{"formula": "perovskite BaTiO3 with 1 Al for Ti and 1 Nb for Ti in 8 formula units", "case": "lowest arrangement found, stress-free, space group Cm, pseudocubic axes a ≤ b ≤ c", "xc": "PBEsol on r2SCAN+rVV10 geometries", "remark": "not checked against measurements", "mean Born effective charge of Ba along a [e]": 2.78, "mean Born effective charge of Ba along b [e]": 2.78, "mean Born effective charge of Ba along c [e]": 2.82, "mean Born effective charge of Ti along a [e]": 6.27, "mean Born effective charge of Ti along b [e]": 6.27, "mean Born effective charge of Ti along c [e]": 6.25}
{"formula": "Y/F co-doped BaZrO3 perovskite (1 Y replacing Zr and 1 F replacing O per 8 f.u.)", "case": "stress-free monoclinic Cm phase, most stable ordering found, pseudocubic frame with a ≤ b ≤ c", "xc": "PBEsol on r2SCAN+rVV10 geometries", "remark": "not checked against measurements", "mean Born effective charge of Ba along a [e]": 2.75, "mean Born effective charge of Ba along b [e]": 2.72, "mean Born effective charge of Ba along c [e]": 2.72, "mean Born effective charge of Zr along a [e]": 5.81, "mean Born effective charge of Zr along b [e]": 5.97, "mean Born effective charge of Zr along c [e]": 5.97}